First-principles data

r²SCAN+rVV10 run on MgAl2SiN4 (Pmn21) finished: shear modulus = 122 GPa, Young's modulus = 305 GPa
r²SCAN+rVV10 run on Zr4GaC2 (No. 194) finished: shear modulus = 82 GPa, Young's modulus = 205 GPa
r2SCAN run on SrCu2O4 (No. 88) finished: shear modulus = 48 GPa, Young's modulus = 126 GPa
r2SCAN run on Sc16Al47Si (No. 139) finished: shear modulus = 78 GPa, Young's modulus = 183 GPa
r2SCAN run on Li2CaSiO4 (No. 121) finished: shear modulus = 60 GPa, Young's modulus = 151 GPa
r2SCAN run on LuAgGe (No. 189) finished: shear modulus = 60 GPa, Young's modulus = 149 GPa
r2SCAN run on MgZr7Ta8C16 (No. 2) finished: shear modulus = 207 GPa, Young's modulus = 496 GPa
r2SCAN run on YPd2Al (No. 194) finished: shear modulus = 39 GPa, Young's modulus = 105 GPa
r2SCAN run on U2CoGe2 (No. 12) finished: shear modulus = 50 GPa, Young's modulus = 128 GPa
r2SCAN run on Bi2MoO6 (Pca21) finished: shear modulus = 46 GPa, Young's modulus = 103 GPa
r2SCAN run on Sc4Ti3SnO14 (R-3m) finished: shear modulus = 105 GPa, Young's modulus = 269 GPa
r²SCAN+U run on YTiNbO6 (No. 33) finished: shear modulus = 95 GPa, Young's modulus = 245 GPa
r2SCAN run on Mn4Co3 (No. 148) finished: shear modulus = 104 GPa, Young's modulus = 259 GPa
r²SCAN+rVV10 run on La12Sn5S28 (P1) finished: shear modulus = 26 GPa, Young's modulus = 69 GPa
r2SCAN run on ScCuGe (No. 189) finished: shear modulus = 76 GPa, Young's modulus = 186 GPa
r2SCAN run on Sc4Co3Ru (No. 123) finished: shear modulus = 66 GPa, Young's modulus = 164 GPa